Simulation summary

With DFT-LDA, we obtain for a (100)-oriented film of Zn<sub>2</sub>Ge<sub>3</sub>O<sub>8</sub> (thickness: approx. 10 Å, indexing: ordered cell, substitution: Mg for outermost Zn) a calculated band gap of 2.55 eV.